At the phonons alone in PBEsol, at 300 K level, CaNiH3 (space group Pm-3m) shows an electron MFP at 300 K of 57.5 nm. According to phonons alone in PBEsol, at 300 K, CoNiBe<sub>2</sub> intermetallic (space group #225) has an electron MFP at 300 K of 24.0 nm. According to phonons alone in PBEsol, at 300 K, Sc4AsSe3 (space group P63/mmc) has an electron MFP at 300 K of 6.6 nm. According to phonons alone in r2SCAN, at 300 K, lanthanum zinc oxide (La<sub>4</sub>Zn<sub>2</sub>O) (space group #139) has an electron MFP at 300 K of 6.8 nm and a phonon-limited electrical resistivity at 300 K (r2SCAN, including any spin-orbit correction) of 52.69 μΩ·cm.